First-principles data

DFT-PBE run on ScIn2GaO6 (R3), -3.6% biaxial strain in the (0001) plane finished: elastic strain energy = 33.86 meV per atom, average in-plane stress (σ_xx + σ_yy)/2 (tensile > 0) = -12.82 GPa